First-principles data

When PbB2Se4 [I422] is calculated with DFT (PBEsol), the electron effective mass is 0.29 electron masses.
When NaLiZnS2 [P3m1] is calculated with rSCAN, the electron effective mass is 0.23 electron masses.
When C3H3N7S3 [P-1] is calculated with r²SCAN+rVV10 (remark: doubtful), the electron effective mass is 1.33 electron masses.
When BiNbO$_4$ [Cmc2$_1$] (ε_[010] = +2%, uniaxial) is calculated with LAK (remark: doubtful), the electron effective mass is 1.09 electron masses.
When TiNBr [R-3m] (+1.5% biaxial strain in the (0001) plane, other dimensions held) is calculated with r²SCAN+rVV10, the electron effective mass is 1.33 electron masses.
We ran r²SCAN+rVV10 on W$_2$Mo$_2$SSe$_7$ [P3m1] ((0001) plane strained biaxially by +1.5%, remaining dimensions unchanged) and found that its electron effective mass is 0.63 electron masses.
When C$_{24}$H$_{20}$Si [P$\bar{4}$2$_1$c] (-1% equibiaxial strain in (110)) is calculated with r²SCAN+D3(BJ) (remark: doubtful: the cell isn't fully relaxed), the electron effective mass is 1.82 electron masses.
We ran rVV10 on C$_4$Cl$_3$CoO$_4$Si [R3] and found that its electron effective mass is 3.52 electron masses.
When Ca2AgCuS2F2 [P-4m2] (on the lattice of Sr2AgCuS2F2) is calculated with AM05, the electron effective mass is 0.29 electron masses.
When NaBrF6 [R-3m] is calculated with DFT (r2SCAN) (remark: doubtful), the electron effective mass is 2.62 electron masses.
We ran DFT-LDA on Ba2AsBr [R-3m] and found that its electron effective mass is 0.46 electron masses.
We ran DFT (r2SCAN) on Cs$_2$LuScSe$_4$ [R$\bar{3}$m] and found that its electron effective mass is 0.64 electron masses.
We ran HSE12s on C$_7$H$_6$N$_4$Se$_3$ [P$\bar{1}$] and found that its electron effective mass is 1.60 electron masses.
When SiCl$_4$ [I$\bar{4}$3m] is calculated with HSE06+D3, the electron effective mass is 0.63 electron masses.
When CI$_3$F$_3$Si [C2/m] (P = 1.5 GPa) is calculated with HSE06+D3, the electron effective mass is 0.99 electron masses.
We ran GLLB-SC on MgCd4Zn3S8 [P3m1] (+1.6% uniaxial strain along [0001]) and found that its electron effective mass is 0.21 electron masses.
When Be$_2$Br$_3$I [Cm] is calculated with GLLB-SC (remark: doubtful), the electron effective mass is 0.91 electron masses.
We ran vdW-DF on Mg$_5$TeSe$_4$ [Immm] (remark: doubtful) and found that its electron effective mass is 0.29 electron masses.
When Ca$_3$YNP$_2$ [Immm] (same cell size and shape as Ca$_3$LaNP$_2$) is calculated with DFT (PBEsol), the electron effective mass is 0.27 electron masses.
When AuS$_2$Cl [C222$_1$] (ε_[100] = +0.5%, uniaxial) is calculated with TASK, the electron effective mass is 0.70 electron masses.
When CsIO$_3$ [R3m] (-1.6% equibiaxial strain in (0001)) is calculated with DFT (r2SCAN) (remark: doubtful: two programs disagree under PBEsol), the electron effective mass is 0.58 electron masses.
We ran r²SCAN+D3(BJ) on C4H9N5 [C2/c] (-0.5% biaxial strain in the (001) plane) and found that its electron effective mass is 3.96 electron masses.
We ran rVV10 on C$_{16}$H$_{22}$N$_2$O$_4$S [P1] and found that its electron effective mass is 2.13 electron masses.
When Ba3ZrTi2O9 [Pmm2] (+1% biaxial strain in the (010) plane) is calculated with DFT (r2SCAN), the electron effective mass is 0.83 electron masses.